1. ordered K0.5Li0.5FeP (#99): HSE calculated minimum direct energy gap 1.12 eV
2. Na2UO2(BO3) (#63): HSE calculated minimum direct energy gap 3.56 eV
3. TlNiFe2Cl8 (#8): HSE calculated minimum direct energy gap 1.52 eV, calculated Eg (with SOC) 1.48 eV
4. C10H16N2O7 (#1): HSE calculated minimum direct energy gap 4.14 eV, calculated Eg (with SOC) 4.14 eV
5. LaH2I (#164): HSE calculated minimum direct energy gap 3.43 eV, calculated Eg (with SOC) 2.89 eV, calculated direct band gap with SOC 3.39 eV
6. LiMn(SO4)F (#2): r2SCAN+U calculated minimum direct energy gap 4.90 eV
7. ordered Ba0.5Sr0.5Ga2O4 (#44): HSE calculated minimum direct energy gap 4.94 eV, calculated Eg (with SOC) 4.94 eV
8. C15H20BrNO3 (P21): HSE calculated minimum direct energy gap 4.64 eV, calculated Eg (with SOC) 4.61 eV
9. Rb2Sc2PaTe6 (#12): HSE calculated minimum direct energy gap 2.04 eV
10. BeSO4·4H2O (#120): HSE calculated minimum direct energy gap 7.54 eV, calculated Eg (with SOC) 7.41 eV
11. Na2PdS8O26 (#14): HSE calculated minimum direct energy gap 3.92 eV, calculated Eg (with SOC) 3.89 eV
12. C18H18Cu3N18Na2O6 (#2): HSE calculated minimum direct energy gap 2.19 eV
13. Cs2LaPuO6 (#225): r²SCAN calculated minimum direct energy gap 1.96 eV, calculated Eg (with SOC) 1.37 eV
14. Ba2In5P5 (#62): HSE calculated minimum direct energy gap 0.86 eV, calculated Eg (with SOC) 0.86 eV
15. layered Cs3Sb2I9: HSE calculated minimum direct energy gap 1.87 eV, calculated Eg (with SOC) 1.69 eV, calculated direct band gap with SOC 1.71 eV [observed: band gap = 2.05 eV (layered perovskite)]
16. CsGdS2 (#194): HSE calculated minimum direct energy gap 3.12 eV
17. Rb2SiTe2Se (C2/m): r2SCAN+rVV10 calculated minimum direct energy gap 1.78 eV, calculated Eg (with SOC) 1.69 eV
18. Ca2Co2O5 (#13): HSE calculated minimum direct energy gap 2.42 eV
19. CsAlP2Se2S5 (#5): r2SCAN+rVV10 calculated minimum direct energy gap 2.41 eV
20. Tl6AtBr5 (#12): HSE calculated minimum direct energy gap 2.52 eV, calculated Eg (with SOC) 2.07 eV, calculated direct band gap with SOC 2.07 eV
21. NaLi2CuS2 (#72): HSE calculated minimum direct energy gap 3.53 eV, calculated Eg (with SOC) 3.46 eV
22. Tl3Ho2BiTe6 (C2/m): HSE (remark: 4f levels left out) calculated minimum direct energy gap 1.30 eV
23. CuMgVO4 (#63): HSE calculated minimum direct energy gap 2.84 eV, calculated Eg (with SOC) 2.62 eV
24. KPtAtO6 (P312): HSE calculated minimum direct energy gap 2.34 eV, calculated Eg (with SOC) 1.99 eV, calculated direct band gap with SOC 2.10 eV